Calculated properties

La2Se3 (lanthanum sesquiselenide) (space group R-3c), P_Se, 8.33% P substitution; DFT-r2SCAN; total magnetization of the cell 1 μB; largest local magnetic moment (spin contribution) 0.325 μB
GeI2 (space group P63mc), sheet, 4 layers; MS0; electron affinity χ 3.66 eV
AgTeO3 (space group P21/m), Hg_Ag (6-fold site), on 1 of 8 sublattice sites; MACE-MPA-0 (machine-learned potential); energy of substitution 0.02 eV
TiMo3Te8 (space group Pmm2); DFT-r2SCAN; electronic DOS in a window of about ±0.4 eV centered on the Fermi energy 0.426 states/eV per atom